Computed values

pristine Mo(110), surface Mo atom (bonded to 10 Mo, and to O and S of the adsorbate; 0.1 Å above the adsorbate-free surface's top heavy atom; one of 2 alike) beside reacted SO2 (split into 2 × O (on Mo) and S (on Mo)), coverage 0.89 per nm²
functional: r2SCAN on r2SCAN+rVV10 geometries
remark: other products may be lower
Bader atomic charge q(Mo) in the electronic ground state: 0.55 e
Mo Bader charge (core-hole state, incl. hole charge): 0.09 e
difference between the highest and lowest initial-state Mo 3d5/2 shifts of like atoms: 0.14 eV